Calculated properties

Compound & Space group & Method & Result \\
\hline
Si2BP & I-42d & r2SCAN & mean Si on-site force constant 260 N/m; mean B on-site force constant 278 N/m; mean P on-site force constant 253 N/m \\
Mn3FeO8 & P6_3mc & r²SCAN+U & mean Mn on-site force constant 447 N/m; mean Fe on-site force constant 304 N/m; mean O on-site force constant 234 N/m \\
CaCrF5 & C2/c & r²SCAN+U & mean Ca on-site force constant 145 N/m; mean Cr on-site force constant 465 N/m; mean F on-site force constant 131 N/m \\
SrGe3S4 & Pm & r2SCAN & mean Sr on-site force constant 82 N/m; mean Ge on-site force constant 102 N/m; mean S on-site force constant 99 N/m \\
YAu & Cmcm & r2SCAN & mean Y on-site force constant 88 N/m; mean Au on-site force constant 79 N/m \\
Rb2MnCl6 & Fm-3m & r²SCAN+U+rVV10 & mean Rb on-site force constant 28 N/m; mean Mn on-site force constant 258 N/m; mean Cl on-site force constant 74 N/m \\
Cu2ScAlO4 & P-3m1 & r2SCAN & mean Cu on-site force constant 168 N/m; mean Sc on-site force constant 319 N/m; mean Al on-site force constant 230 N/m; mean O on-site force constant 243 N/m \\
MgCdZn2S4 & I-42m & r2SCAN & mean Mg on-site force constant 119 N/m; mean Cd on-site force constant 104 N/m; mean Zn on-site force constant 101 N/m; mean S on-site force constant 140 N/m \\